Relaxed structures from a DFT study of Al on C's site next to Mg on C's site in C (Fd-3m)

They can include metastable forms, forms that only their symmetry keeps from distorting, and reference structures, such as a clean host or a free molecule. Many lattices were held, and may come from another functional. Learned potentials proposed many of the starting structures, and made any amorphous part.

A supercell with the defect (1 Al, 214 C and 1 Mg atoms, charge -1), relaxed in r2SCAN:
216
Lattice="0 0 10.6793 0 -10.6793 0 10.6793 0 0" pbc="T T T"
C 4.017 -10.24 0.445
C 7.578 -10.243 0.445
C 5.832 -8.491 0.449
C 4.246 -6.727 0.393
C 7.575 -6.674 0.445
C 5.832 -4.869 0.4
C 9.339 -4.882 0.445
C 2.175 -4.653 0.394
C 0.408 -3.067 0.449
C 4.031 -3.067 0.399
C 7.572 -3.107 0.436
C 2.225 -1.324 0.445
C 5.793 -1.328 0.436
C 9.336 -1.321 0.445
C 0.444 -10.232 0.452
C 2.242 -8.497 0.461
C 9.347 -8.455 0.452
C 0.403 -6.658 0.461
Mg 2.476 -6.424 0.696
C 4.952 -3.947 1.212
C 3.13 -9.357 1.35
C 6.702 -9.368 1.335
C 10.222 -9.357 1.347
C 4.976 -7.607 1.331
C 8.461 -7.567 1.34
C 6.687 -5.785 1.334
C 10.221 -5.769 1.35
C 8.451 -3.998 1.334
C 1.292 -3.924 1.331
C 3.114 -2.212 1.334
C 6.68 -2.22 1.331
C 10.211 -2.198 1.334
C 1.332 -0.439 1.34
C 4.901 -0.449 1.334
C 8.453 -0.446 1.336
C 1.276 -7.623 1.438
Al 3.738 -5.161 1.958
C 2.226 -10.24 2.237
C 5.792 -10.243 2.226
C 9.337 -10.242 2.231
C 4.015 -8.459 2.235
C 7.585 -8.474 2.232
C 9.339 -6.674 2.237
C 0.441 -4.884 2.235
C 7.562 -4.897 2.223
C 5.774 -3.125 2.192
C 9.336 -3.108 2.226
C 0.425 -1.315 2.232
C 4.003 -1.337 2.222
C 7.564 -1.336 2.22
C 0.412 -8.488 2.263
C 5.832 -6.719 2.25
C 2.181 -3.067 2.251
C 2.175 -6.725 2.466
C 1.333 -9.362 3.142
C 4.901 -9.353 3.121
C 8.459 -9.356 3.121
C 6.708 -7.594 3.12
C 10.216 -7.567 3.142
C 8.451 -5.785 3.121
C 6.655 -4.019 3.1
C 10.226 -3.999 3.121
C 1.306 -2.191 3.12
C 4.88 -2.244 3.1
C 8.444 -2.228 3.114
C 6.672 -0.455 3.114
C 3.115 -0.449 3.121
C 10.223 -0.441 3.121
C 3.111 -7.608 3.196
C 4.952 -5.908 3.173
C 1.292 -5.788 3.195
C 2.993 -3.946 3.173
C 0.439 -10.241 4.019
C 4.006 -10.243 4.011
C 7.563 -10.244 4.007
C 5.794 -8.469 4.014
C 9.338 -8.461 4.019
C 7.572 -6.683 4.012
C 5.774 -4.928 3.994
C 9.336 -4.894 4.011
C 0.431 -3.106 4.014
C 3.972 -3.125 3.994
C 7.549 -3.124 3.996
C 5.776 -1.35 3.996
C 2.216 -1.328 4.012
C 9.335 -1.337 4.007
C 2.229 -8.492 4.052
C 0.408 -6.67 4.052
C 4.031 -6.72 4.053
C 2.181 -4.869 4.052
C 3.115 -9.368 4.921
C 6.678 -9.356 4.898
C 10.233 -9.346 4.905
C 1.329 -7.571 4.919
C 4.9 -7.594 4.929
C 8.454 -7.568 4.905
C 3.114 -5.785 4.907
C 6.68 -5.788 4.9
C 10.211 -5.785 4.921
C 1.306 -3.999 4.928
C 4.88 -4.019 4.875
C 8.444 -4.005 4.892
C 3.111 -2.22 4.9
C 6.666 -2.233 4.886
C 10.223 -2.222 4.898
C 4.894 -0.455 4.892
C 1.331 -0.445 4.905
C 8.45 -0.449 4.896
C 2.226 -10.243 5.798
C 5.787 -10.244 5.783
C 9.343 -10.236 5.789
C 0.444 -8.456 5.799
C 4.012 -8.475 5.804
C 7.568 -8.46 5.787
C 2.225 -6.675 5.795
C 5.793 -6.684 5.791
C 9.336 -6.674 5.798
C 0.425 -4.887 5.804
C 4.003 -4.897 5.782
C 7.564 -4.899 5.783
C 2.216 -3.107 5.791
C 5.776 -3.124 5.769
C 9.335 -3.112 5.782
C 0.44 -1.332 5.787
C 4.001 -1.336 5.783
C 7.56 -1.34 5.779
C 4.901 -9.356 6.678
C 1.336 -9.345 6.683
C 8.458 -9.346 6.678
C 3.12 -7.567 6.681
C 6.685 -7.568 6.674
C 10.234 -7.563 6.683
C 1.332 -5.779 6.681
C 4.901 -5.785 6.671
C 8.453 -5.784 6.673
C 3.115 -3.998 6.671
C 6.672 -4.005 6.664
C 10.223 -3.998 6.678
C 1.331 -2.214 6.674
C 4.894 -2.227 6.664
C 8.45 -2.223 6.67
C 3.116 -0.446 6.673
C 6.676 -0.449 6.67
C 10.233 -0.442 6.678
C 0.447 -10.229 7.57
C 4.012 -10.242 7.557
C 7.569 -10.236 7.562
C 2.232 -8.456 7.567
C 5.799 -8.461 7.557
C 9.35 -8.453 7.57
C 0.444 -6.668 7.567
C 4.017 -6.674 7.558
C 7.578 -6.674 7.556
C 2.226 -4.882 7.558
C 5.792 -4.894 7.555
C 9.337 -4.888 7.557
C 0.439 -3.101 7.557
C 4.006 -3.108 7.555
C 7.563 -3.112 7.554
C 2.226 -1.321 7.556
C 5.788 -1.337 7.554
C 9.343 -1.331 7.562
C 3.127 -9.357 8.442
C 4.922 -7.567 8.436
C 3.13 -5.769 8.441
C 6.701 -5.785 8.431
C 10.222 -5.772 8.442
C 1.333 -3.977 8.436
C 4.901 -3.999 8.446
C 8.458 -3.998 8.443
C 3.115 -2.198 8.431
C 6.678 -2.221 8.443
C 4.901 -0.441 8.442
C 6.686 -9.346 8.453
C 10.24 -9.338 8.46
C 1.34 -7.559 8.454
C 8.463 -7.563 8.454
C 10.233 -2.214 8.452
C 1.336 -0.436 8.454
C 8.458 -0.442 8.453
C 2.232 -10.232 9.343
C 5.799 -10.241 9.338
C 9.35 -10.229 9.346
C 4.043 -8.488 9.31
C 7.58 -8.456 9.343
C 2.242 -6.658 9.302
C 5.832 -6.67 9.307
C 9.347 -6.667 9.343
C 0.412 -4.857 9.31
C 4.015 -4.884 9.34
C 7.585 -4.887 9.324
C 2.229 -3.067 9.307
C 5.794 -3.105 9.329
C 9.338 -3.1 9.338
C 0.444 -1.32 9.342
C 4.012 -1.315 9.324
C 7.568 -1.332 9.339
C 0.455 -8.445 9.354
C 4.922 -9.362 10.232
C 1.34 -9.344 10.239
C 8.463 -9.345 10.236
C 3.219 -7.623 10.175
C 6.699 -7.571 10.228
C 10.234 -7.559 10.239
C 4.976 -5.788 10.191
C 8.461 -5.779 10.231
C 1.276 -5.682 10.175
C 6.708 -3.999 10.205
C 10.216 -3.977 10.232
C 3.111 -3.923 10.191
C 1.329 -2.2 10.228
C 4.9 -2.191 10.205
C 8.454 -2.214 10.23
C 3.12 -0.439 10.231
C 6.685 -0.445 10.23
C 10.234 -0.436 10.236
